CdIn2SnAs3P (space group Cm), Cm order with 50% unlike pairs / DFT-r2SCAN / atomic volume 28 Å³ per atom
rhombohedral In6GaN7 (indium gallium nitride) (space group R3), +1.2% axial strain in the [1-100] direction / GFN1-xTB (tight binding) / atomic volume 17 Å³ per atom